Task: estimate the SevenNet-0 (machine-learned potential) result for ordered Ge0.75Si0.25 in R-3m, no. 166 (biaxially strained by +3% in the (0001) plane).
Answer: volume per atom 23.4 Å³ per atom

Q: What does GGA-PBEsol give for B4 C4 Sc1 Sr1 in P4/m, no. 83 (-3% axial strain in the [110] direction)?
A: The volume per atom is 10.1 Å³ per atom.